With r2SCAN+SOC, we obtain for MgCr2Pd9 [P4/mmm] a MAE per unit volume of -0.34 MJ/m³ and a magnetic anisotropy energy (MAE) of -0.19 meV per magnetic atom.